Computed values

* H-covered GaN(000-1), neutral P atom on N's site, H on three top atoms in four, 1.05 nm² cell: rev-vdW-DF2//r2SCAN+rVV10 (remark: r2SCAN+rVV10 missed its lab check) covered-site surface segregation energy relative to the fifth atomic layer (negative if favorable) -0.30 eV, energy change on moving the solute from the fifth atomic layer to a threefold top-layer site (negative if favourable) -1.87 eV, segregation energy from the fifth to the third atomic layer (negative if favorable) -0.28 eV